1. complexation equilibrium [CeF2(H2O)6]²⁺ + F⁻ ⇌ [CeF3(H2O)5]⁺ + H2O in water: r2SCAN-D4/SMD//B3LYP-D4 with no outer waters (remark: the same calculation in ωB97M-V/SMD missed its lab check; the method's mean absolute error on like measurements is 8.8 log units) log10 of the binding constant at 25 °C 22.9
2. ligand substitution [Fe(CN)(H2O)5]²⁺ + CN⁻ ⇄ [Fe(CN)2(H2O)4]⁺ + H2O in aqueous medium, ligand, in any protonation state: cyanide: PBE0-D3(BJ)/SMD//B3LYP-D4 with no outer waters (remark: the same calculation in ωB97M-V/SMD missed its lab check; the method's mean absolute error on like measurements is 8.8 log units) log10 of the binding constant at 25 °C 13.5
3. the aqueous equilibrium [Fe(H2O)6]³⁺ + C4H4O6²⁻ ⇌ [Fe(C4H4O6)(H2O)4]⁺ + 2 H2O, ligand, in any protonation state: L-tartrate: ωB97M-V/SMD//B3LYP-D4 with no outer waters (remark: this method missed its lab check; the method's mean absolute error on like measurements is 8.1 log units) log10 of the binding constant at 25 °C 23.3, standard Gibbs energy of reaction at 25 °C -132.7 kJ/mol
4. the aqueous equilibrium [Pt(H2O)4]²⁺ + C3H2O4²⁻ ⇌ [Pt(C3H2O4)(H2O)2] + 2 H2O, ligand, in any protonation state: malonate: ωB97M-V/SMD//B3LYP-D4 with 12 explicit outer waters plus a DLPNO-CCSD(T) correction found without them (remark: the same calculation in ωB97M-V/SMD missed its lab check; the method's mean absolute error on like measurements is 2.3 log units) log10 of the binding constant at 25 °C 13.0